Calculated properties

## SSe₂Zr [P2₁/m]
r²SCAN+rVV10 results
V/N: 22.7 Å³ per atom

## Bi₅Cr₃Cs [Amm2]
r²SCAN results
ρ: 7.79 g/cc
signed distance to the hull of all other phases (positive above): 77 meV/atom
atomization energy per atom: 2.55 eV/atom
D(EF): 0.53 per eV per atom